intermetallic W₄Ni₃ in Cm, (0 1 0) face, film thickness 4.0 Å
functional: r2SCAN
nearest-neighbor distance averaged over all atoms: 2.422 angstrom
film thickness measured between the outermost atomic centers: 2.473 angstrom
smallest interatomic separation: 2.302 angstrom

MgCu₂SiS₄ in Pmn2₁
functional: DD-PBE0
calculated largest eigenvalue gap in the neighborhood of the Fermi level: 2.983 eV
calculated energy of the lowest unoccupied state relative to the highest occupied state: 2.983 eV
measured: band gap 3.2 eV (orthorhombic)

uranium dodecaboride in Fm-3m
functional: r2SCAN
formation energy from the elements: -0.28 eV/atom
measured: formation enthalpy -103.5 kcal/mol (298 K)

Cd2ZnSSe2 in Pm, neutral Zn vacancy (next to 2 S and 2 Se), 48-atom cell, from the pure elements
functional: HSE06
remark: doubtful: it includes the strain energy of another functional's geometry
defect formation energy: 4.59 eV

intermetallic Y₃Ir₇Ni₂ in C2/m, neutral V_Y (20-fold site), 36-atom supercell, referenced to the pure elements
functional: r2SCAN
defect formation energy: 5.58 eV

Hf₂SnGeO₈ in Pm, Ta_Sn, site fraction 1/4
functional: HSE12s
calculated largest eigenvalue gap in the neighborhood of the Fermi level: 3.638 eV
calculated energy of the lowest unoccupied state relative to the highest occupied state: 1.066 eV
net spin magnetization integrated over the cell: 1 μB
maximum local spin moment: 0.462 μB

Au3AgSn3 in R-3
functional: r2SCAN
average volume per atom: 23.6 Å³/atom

Sc3Ir2Zn in P4/mmm
functional: LDA
remark: doubtful: it includes the strain energy of another functional's geometry
formation energy from the elements: -0.85 eV/atom

Pt2S3Se, sheet
functional: r2SCAN
calculated largest eigenvalue gap in the neighborhood of the Fermi level: 1.799 eV
calculated energy of the lowest unoccupied state relative to the highest occupied state: 1.799 eV

Zr2PbO2 in I4/mmm, neutral Zr-on-Pb antisite, 25-atom cell
functional: r²SCAN+rVV10
remark: doubtful: the average over energy may be far from the value at the Fermi level itself, and can even change the other way
average DOS within approximately ±0.4 eV of the Fermi level: 0.449 states/eV per atom

MnRhSi (manganese rhodium silicide) in Pnma
functional: PBEsol+DMFT
largest local d moment surviving at long times in the paramagnet: 3.447 μB
largest instantaneous d-shell magnetic moment: 3.617 μB

intermetallic Pt₂PdAu₉ in P4/mmm, neutral Au_Pt, 24-atom simulation cell
functional: PBEsol
average DOS within approximately ±0.4 eV of the Fermi level: 0.368 states/eV per atom

intermetallic Ca₂Zn₇Al in P-4m2, neutral V_Zn (site 3 of 5), 30-atom simulation cell
functional: HSE06
average DOS within approximately ±0.4 eV of the Fermi level: 0.420 states/eV per atom

GeSbTe₃, Pb_Sb in a sheet, site fraction 1/8
functional: r²SCAN+SOC
remark: doubtful: it includes the strain energy of another functional's geometry
substitutional energy: -0.04 eV

intermetallic HfZrW₂Ag₂ in Imma
functional: r2SCAN
Zr–neighbour distance averaged over the 14 closest atoms: 3.066 angstrom

intermetallic FeIr₄Rh₃ in C2/m
functional: r2SCAN
average DOS within approximately ±0.2 eV of the Fermi level: 1.020 states/eV per atom
spin polarization near E_F: 0.71 %
maximum local spin moment: 3.318 μB

Cu2InSe2S in Cc, neutral S-on-Se antisite (next to 2 Cu and 2 In), 36-atom cell, from the pure elements
functional: BEEF-vdW
remark: doubtful: it includes the strain energy of another functional's geometry
defect formation energy: -0.32 eV

La₂PdCuGe₂ (lanthanum palladium copper germanide) in P-6m2, neutral V_Cu, 24-atom simulation cell
functional: SG4
average DOS within approximately ±0.4 eV of the Fermi level: 0.663 states/eV per atom

ErAgTe₂ (erbium silver telluride) in P-42₁m, (1 0 0) face, film thickness 3.5 Å
functional: HSE06
total magnetic moment per atom: 0.75 μ_B/atom

intermetallic Sr₂CaAu₂ in P4/mbm, (1 0 0) face, film thickness 12.1 Å
functional: BLYP
average DOS within approximately ±0.2 eV of the Fermi level: 0.555 states/eV per atom

ordered Cd₀.₅Hg₀.₅Te, 2D form
functional: r2SCAN
EA: 3.86 eV

Sn₇C (tin carbide) in P-43m
functional: HSE06
remark: doubtful: it includes the strain energy of another functional's geometry
mixing energy relative to Sn and C in the Fd-3m structure: 448.4 meV/atom

cesium trifluoromethoxide in P2₁/c, neutral V_F (4-fold site), 24-atom simulation cell
functional: BLYP
net spin magnetization integrated over the cell: 1.001 μB
maximum local spin moment: 0.308 μB

LuMn2C2 in Fddd
functional: SG4
average volume per atom: 10.9 Å³/atom